triclinic C6H18N4O7S2 (P-1, No. 2) by r²SCAN+rVV10 => formation enthalpy -0.3 eV/atom
AsF3 (Pna21) by r²SCAN+rVV10 => formation enthalpy -2.3 eV/atom
orthorhombic TaNb6W (Amm2, No. 38) by r²SCAN => formation enthalpy 0.0 eV/atom
tetragonal CsRb2HgH5 (I4/mcm, No. 140) by r²SCAN => formation enthalpy -0.2 eV/atom
orthorhombic KTlAgCl4 (Cmcm, No. 63) by r²SCAN+rVV10 => formation enthalpy -1.3 eV/atom
orthorhombic Fe5Rh3 (Cmmm, No. 65) by r²SCAN => formation enthalpy -0.2 eV/atom
cubic Laves phase TmAl2 by r²SCAN => formation enthalpy -0.6 eV/atom
trigonal Ba3ScTa2O9 (P-3m1, No. 164) by r²SCAN => formation enthalpy -3.4 eV/atom